Task: estimate the PBEsol on rescaled r2SCAN geometries result for a freestanding nanowire (growth direction [10-10], diameter 0.81 nm) of MoP (molybdenum monophosphide) (P-6m2) (Mo10P10 per period, 20 atoms in total) (remark: this method missed its lab check on elements' work functions; partly reconstructed from the ideal cut; counted from a Fermi level inside its gap).
Answer: Φ 4.58 eV